We ran PET-MAD corrected by r2SCAN on scheelite-type CaZnF<sub>4</sub> and found that its size of the change of volume on melting is 5 % and its heat of fusion per mass is 336 kJ/kg. We ran PET-MAD corrected by r2SCAN on orthorhombic Na<sub>2</sub>MgF<sub>4</sub> in Pbam and found that its size of the change of volume on melting is 11.7 % and its heat of fusion per mass is 507 kJ/kg.